{"compound": "gaseous GaH(CH3)2", "method": "ωB97X-D3(BJ)", "dipole moment [D]": 0.68}
{"compound": "pair of neutral Ni and Ru atoms in vacuum", "system": "zero of energy at infinitely separated atoms, lowest electronic state obtained", "method": "scalar-relativistic r²SCAN", "remark": "not checked against measurements", "interatomic potential energy U(r) at r = 0.7 Å [eV]": 550.4, "interatomic potential energy U(r) at r = 0.8 Å [eV]": 311.9, "interatomic potential energy U(r) at r = 0.9 Å [eV]": 183.8, "interatomic potential energy U(r) at r = 1 Å [eV]": 110.3, "interatomic potential energy U(r) at r = 1.1 Å [eV]": 66.19, "interatomic potential energy U(r) at r = 1.2 Å [eV]": 39.28}
{"compound": "hydroxyl-terminated α-Al2O3(0001), 15.3 bridging OH per nm²", "system": "reaction O-H* + O-SiH2(NHtBu)* → (O)2SiH2* + tBuNH2 (later ligand exchange; following O-H* + SiH2(NHtBu)2 → O-SiH2(NHtBu)* + tBuNH2; the grafted Si is bonded to one O of the surface), surface cell area 1.37 nm²", "method": "r²SCAN+rVV10", "transition-state interatomic distance of the H–N bond made in the reaction [Å]": 1.42, "transition-state interatomic distance of the Si–O bond made in the reaction [Å]": 1.98, "TS bond length of the O–H bond that is cleaved [Å]": 1.15, "TS bond length of the Si–N bond that is cleaved [Å]": 1.92, "lower bound on the TS imaginary frequency [cm⁻¹]": 645}
{"compound": "diamond cubic Si", "space_group": "Fd-3m, cubic", "system": "Mo interstitial defect (Mo(i)), in the energetically most favorable arrangement on its migration route", "method": "DFT (PBEsol)", "remark": "the same calculation in r2SCAN missed its lab check", "isotropic elastic dipole in charge state 0 (positive for lattice expansion) [eV]": 0.7}
{"compound": "Mo", "space_group": "Im-3m", "system": "free-standing 0.63 nm thick (100) film, 4 atomic layers, with 10.1 H atoms/nm² adsorbed in an ordered layer on the top face", "method": "r2SCAN meta-GGA", "remark": "not checked against measurements; for the clean film: magnetic here, unlike the bulk, perhaps spuriously", "energy of adsorption per hydrogen atom from 1/2 H2, negative when bound, neglecting zero-point vibrations [eV]": -0.66}
{"compound": "β-Ga2O3", "space_group": "C2/m", "system": "N on O's site next to a vacancy of Ga, charge +3, at a 4-fold site of Ga and a 3-fold site of O, C1 but nearly Cs symmetry, atom: the defect's N, with 3 O as neighbours", "method": "r2SCAN meta-GGA", "remark": "the defect's name may not fit its relaxed structure", "highest single-atom vibrational wavenumber with all other atoms frozen [cm⁻¹]": 925, "Einstein wavenumber along the intermediate principal axis (all other atoms fixed) [cm⁻¹]": 879, "lowest vibrational wavenumber from the single-atom partial Hessian (all other atoms frozen) [cm⁻¹]": 579}
{"compound": "one added water molecule (whole or as two hydroxyls) in amorphous In-Zn oxide (In:Zn = 2:1)", "system": "at a site beside a void where it rests at charge 0 as two hydroxyls, with O bonded to Zn at 1.94 Å, In at 2.24 Å, and O bonded to Zn at 2.10 Å, In at 2.21 Å, In at 2.25 Å", "method": "r2SCAN meta-GGA", "remark": "a learned potential made the glass; not checked against measurements, and a related check on crystals missed; one site in one model; includes a lasting rearrangement of the glass", "energy of the hydroxyl pair with respect to the undissociated molecule [eV]": -1.28}
{"compound": "the gas-phase reaction Ti(C5Me5)(NMe2)3 → Ti(C5Me5)(NMe2)2 + NMe2", "method": "a collision-limit estimate on ωB97M(2)//PBE0-D3(BJ)", "remark": "not checked against measurements", "log10 of the upper limit to the high-pressure-limit rate constant (s⁻¹) at 200 °C": -10.4, "log10 of the upper limit to the high-pressure-limit rate constant (s⁻¹) at 300 °C": -5.0, "log10 of the upper limit to the high-pressure-limit rate constant (s⁻¹) at 400 °C": -1.3}
{"compound": "reaction Co(iPr-dad)2* → Co(CH3CH(CH3)NCHCNCH(CH3)CH3)(iPr-dad)* + H* on Co/Si-terminated CoSi(100)", "system": "iPr-dad: 1,4-diisopropyl-1,4-diazabutadiene", "method": "rev-vdW-DF2", "remark": "this method missed its lab check", "Ea,app (from the gas-phase reactant) [eV]": -1.35}
{"compound": "trigonal Ta2C", "space_group": "P-3m1, trigonal", "system": "vacancy-assisted W migration, on the Ta sublattice, in a pair with one Ta vacancy", "method": "r2SCAN meta-GGA", "remark": "not checked against measurements; activation energies built on it missed their lab check", "migration barrier within the (001) plane [eV]": 3.88, "upper bound on the 3D migration barrier [eV]": 4.36, "energy of the highest solute–vacancy exchange transition state above the lowest-energy solute–vacancy pair [eV]": 3.88}
{"compound": "pair of neutral Ni and Xe atoms in vacuum", "system": "zero of energy at infinitely separated atoms, lowest electronic state obtained", "method": "scalar-relativistic PBE0", "remark": "not checked against measurements", "interatomic potential energy U(r) at r = 2.2 Å [eV]": 0.727, "interatomic potential energy U(r) at r = 2.4 Å [eV]": 0.229, "interatomic potential energy U(r) at r = 2.6 Å [eV]": 0.054, "interatomic potential energy U(r) at r = 2.8 Å [eV]": 0.000}
{"compound": "(01-12) surface of α-AlF3 at its pentacoordinate site", "system": "reaction Al* + 3 F* + PMe3(g) → Al vacancy + AlF3(PMe3)(g) at a top Al atom (originally bonded to 5 F), surface unit cell of 1.92 nm²", "method": "rev-vdW-DF2//r²SCAN+rVV10", "remark": "not checked against measurements", "ΔE_rxn per atom removed (overall reaction) [eV]": 3.25}
{"compound": "amorphous In-Ga-Zn oxide (In:Ga:Zn = 3:1:2)", "system": "In atom (neighbours O at 2.11, 2.14, 2.15, 2.22, 2.31 and 2.44 Å; nearest metal Ga at 3.03 Å; 2.78 Å from the defect) at interstitial H (charge +1; as a hydroxyl; nearest metals In at 2.6 Å, In at 2.7 Å, In at 2.8 Å, Ga at 2.8 Å and In at 2.9 Å)", "method": "HSE06 ΔSCF on r²SCAN geometries", "remark": "not checked against measurements; a learned potential made the glass; without the cell's charged background, about 0.2 eV higher per unit of positive charge", "In 3d binding energy relative to the average for indium in the defect-free film [eV]": 0.32}
{"compound": "unmodified anatase TiO2(101)", "system": "etch step *OH + *OH → *O + H2O(g) (H2O forming from OH and a neighbouring OH; once the site has reacted with 2 HF), surface unit cell of 1.16 nm²", "method": "rev-vdW-DF2//r²SCAN+rVV10", "remark": "not checked against measurements; other bonds change too; the initial surface may have a lower form", "reaction energy to separated products at the most favorable site found [eV]": 0.84}
{"compound": "monoclinic HfO2", "space_group": "P21/c, monoclinic", "system": "Re incorporated on the Hf sublattice (Re(Hf)), net spin moment: 1 μB for charge -2, 0 μB for charge -3, metastable defect configuration for charge -2", "method": "r2SCAN meta-GGA", "remark": "one charge is never the lowest (negative U); the host also self-traps holes; such energies were too low in their lab check", "Eem for hole capture at q = -3 (vertical, if radiative) [eV]": 3.22}
{"compound": "layered hexagonal (held flat) GaN with Sc on 33.3% of the cation sites", "system": "clamped to the wurtzite phase's (0001) plane at +3% biaxial strain, one quasi-random Ga32Sc16N48 cell", "method": "r²SCAN+rVV10", "average effective coordination number of Ga": 3.6, "average length of bonds to Ga [Å]": 1.954, "average effective coordination number of Sc": 4.5, "average length of bonds to Sc [Å]": 2.102, "average effective coordination number of N": 3.8, "average length of bonds to N [Å]": 1.999}
{"compound": "Sb in place of one Si atom 1.4 Å below the Si-terminated NiSi2(111) surface", "method": "BEEF-vdW on rescaled rev-vdW-DF2 geometries", "remark": "the same calculation in rev-vdW-DF2 missed its lab check on pure metals; metastable, as the impurity lies lower away from the site", "ΔE for host + SbH3(g) → host with Sb in place of one Si + 3/2 H2(g) + Si(s) [eV]": 0.48, "segregation energy relative to the equivalent site 4.6 Å below the surface (negative if this site is favored) [eV]": 0.07}
{"compound": "gaseous Se(SMe)2⁺", "system": "doublet, cation of: bis(methanethiolato)selenium", "method": "ωB97X-D3(BJ)", "Hirshfeld partial charge on selenium [e]": 0.35, "Hirshfeld charge on each methanethiolato ligand [e]": 0.33, "net Hirshfeld spin population at the Se site": 0.48, "Hirshfeld spin population on each methanethiolato ligand": 0.26}
{"compound": "an isolated pair of neutral F and Pb atoms", "system": "lowest electronic state found, head-on collision, by centre-of-mass energy", "method": "scalar-relativistic LDA", "remark": "not checked against measurements", "minimum internuclear distance at a collision energy of 300 eV [Å]": 0.742, "minimum internuclear distance at a collision energy of 1000 eV [Å]": 0.523, "minimum internuclear distance at a collision energy of 3000 eV [Å]": 0.3547}
{"compound": "tetragonal ZrO2", "space_group": "P42/nmc, tetragonal", "system": "W interstitial defect (W(i))", "method": "DD-RSH-CAM", "remark": "a lower state may be missing; spin-orbit coupling matters here, and is left out; less sure for a partly filled d or f shell; this method missed its lab check", "trap level Et − Ev (4+/2+) [eV]": 3.72, "trap depth Ec − Et (4+/2+) [eV]": 2.95}
{"compound": "4H-SiC", "system": "F incorporated on the C sublattice (F(C)), 4H polytype, charge +3, on the C site with 4 Si at 1.88 to 1.90 Å, atom: Si with 3 C at 1.82 to 1.83 Å and 1 F at 1.88 Å, 1.9 Å from the defect", "method": "r2SCAN meta-GGA", "ground-state Bader charge of Si [e]": 2.79, "Δq_Bader(Si) relative to the pristine bulk [e]": 0.05}
{"compound": "gaseous Bi(OH)2", "system": "name: dihydroxobismuth", "method": "CCSD(T)//ωB97X-D3(BJ)", "remark": "not checked against measurements", "first vertical ionization energy [eV]": 7.80, "adiabatic ionisation energy [eV]": 7.46, "EA_v [eV]": 1.06, "adiabatic electron affinity EA_ad [eV]": 1.37, "anion vertical electron detachment energy (VEDE) [eV]": 1.49}
{"compound": "BH on Ir(211)", "system": "1.09 nm² surface supercell", "method": "r²SCAN+rVV10//rev-vdW-DF2", "ΔEf per adsorbate at 0.9 nm^-2 vs. BH3(g) and H2(g), mean [eV]": -2.78, "ΔEf per adsorbate at 5.5 nm^-2 vs. BH3(g) and H2(g), mean [eV]": -2.53, "ΔEf per adsorbate at 9.1 nm^-2 vs. BH3(g) and H2(g), mean [eV]": -2.34, "ΔEf per adsorbate at 11.0 nm^-2 vs. BH3(g) and H2(g), mean [eV]": -2.28, "ΔEf per adsorbate at 16.4 nm^-2 vs. BH3(g) and H2(g), mean [eV]": -2.10, "ΔEf per adsorbate at 18.3 nm^-2 vs. BH3(g) and H2(g), mean [eV]": -1.98}
{"compound": "gas-phase dissociation Zr(OMe)3 → Zr(OMe)2 + OCH3", "method": "CCSD(T)//ωB97X-D3(BJ)", "remark": "not checked against measurements; a ground state's spin is unsure", "BDE(0 K) [eV]": 5.23}